Calculated properties

r2SCAN+rVV10 with HSE06 band edges predicts that rhombohedral BaSnF₆(112̄0) on top of cubic Si(111), lattice match 2 has a valence offset (film less substrate) of -5.94 eV and a conduction offset (film less substrate) of 0.695 eV. vdW-DF-cx predicts that trigonal Zr₂Mg₂N in No. 164 has an energy given off on taking up solid Mg of 0.00 eV per Mg atom. DFT-r2SCAN predicts that orthorhombic V₂SiO₄ in No. 74 has a density of 4.56 g/cm³, an energy above competing phases of 25 meV/atom and a cohesive energy of 6.22 eV/atom. r2SCAN+rVV10 gives cubic PbS(100)/tetragonal ThOTe(001) a work of separation of 0.385 J/m², a shortest distance across of 3.37 Å and an interface dipole of -0.217 eV.